Calculated properties

At the HSE06 on r2SCAN geometries level, a Zn atom (bonded to 5 O; 3.33 Å from the defect) at an O vacancy holding one H (charge -1; as H on metal; the missing O was bonded to 1 In, 1 Ga and 2 Zn; nearest metals Zn at 1.7 Å, Zn at 1.8 Å, Ga at 1.8 Å, In at 2.6 Å and Zn at 3.3 Å) in melt-quenched amorphous InGaZnO4 (quench rate 270 K/ps) (remark: such values missed their lab check; a learned potential made the glass; it may ionize in a larger cell; metals trap two of the electrons, and in HSE06 such forms are almost never as stable as charge +1) shows a quadrupole coupling C_Q of ⁶⁷Zn of 20.2 MHz.